DFT results

Within vdW-DF-cx, a Zr substitutional on Hf in Hf4Co7Ge6 (hafnium cobalt germanide) (Im-3m) (site fraction 1/8) is found to have a mean density of states in a window of roughly ±0.4 eV centred on EF of 0.529 states/eV per atom.
LaBiPbSnO6 (R3) was studied in r²SCAN, where its G_VRH equals 28.24 GPa, its E_VRH equals 76.24 GPa, its elastic stiffness coefficient c11 equals 189.0 GPa, its elastic stiffness coefficient c12 equals 130.9 GPa, its elastic stiffness coefficient c13 equals 53.62 GPa and its elastic stiffness coefficient c33 equals 68.83 GPa.